DFT results

gaseous C7H4F3 (SMILES FC(F)(F)c1cc[c]cc1); ωB97M-V//ωB97X-D3(BJ) (remark: not checked against measurements); adiabatic EA 1.64 eV
gaseous RhCp(thf), name: (cyclopentadienyl)(tetrahydrofuran)rhodium; B2GP-PLYP-D3(BJ)//ωB97X-D3(BJ) (remark: not checked against measurements; a ground state's spin is unsure); adiabatic electron affinity (optimised anion fragmented but still loosely held together) 0.04 eV; vertical electron detachment energy of the weakly bound anionic fragment complex 0.89 eV
gaseous HfH(vinyl)2, name: hydridodivinylhafnium; ωB97M-V//ωB97X-D3(BJ) (remark: not checked against measurements); AEA (anion rearranges) 0.62 eV
gaseous TaH(OiPr)2, name: hydridodiisopropoxotantalum; ωB97M-V//ωB97X-D3(BJ) (remark: not checked against measurements; a ground state's spin is unsure); adiabatic EA 0.23 eV
gaseous TiH2, name: titanium dihydride; r²SCAN-D4//ωB97X-D3(BJ) (remark: not checked against measurements; a ground state's spin is unsure); adiabatic EA 0.68 eV
gaseous InMe2(Me-amd), name: (N,N'-dimethylacetamidinato)dimethylindium; B2GP-PLYP-D3(BJ)//ωB97X-D3(BJ) (remark: not checked against measurements; the ion is at best metastable); AEA (anion rearranges) -0.39 eV; vertical detachment energy of the rearranged anion 1.74 eV
gaseous SbH(SiH3), name: hydrido(silyl)antimony; ωB97M-V//ωB97X-D3(BJ) (remark: not checked against measurements); adiabatic EA 1.72 eV
gaseous HONH; ωB97M-V//ωB97X-D3(BJ) (remark: not checked against measurements); adiabatic EA 0.01 eV
gaseous Ni(OH)(acac), name: (acetylacetonato)(hydroxo)nickel; ωB97M-V//ωB97X-D3(BJ) (remark: not checked against measurements); adiabatic EA 1.14 eV; VDE (anion) 1.49 eV
gaseous (CH3)2NCH2CH2CH; ωB97M-V//ωB97X-D3(BJ) (remark: not checked against measurements; a ground state's spin is unsure); adiabatic EA 0.66 eV
gaseous AlF3(NHMe2), name: (dimethylamine)trifluoroaluminium; r²SCAN-D4//ωB97X-D3(BJ) (remark: not checked against measurements; the ion is at best metastable; a dipole-bound anion wouldn't show in this basis); adiabatic electron affinity (optimised anion fragmented but still loosely held together) -0.54 eV
gaseous i-Si4H10, name: isotetrasilane; B2GP-PLYP-D3(BJ)//ωB97X-D3(BJ) (remark: not checked against measurements); adiabatic EA -0.08 eV; VDE (anion) 1.08 eV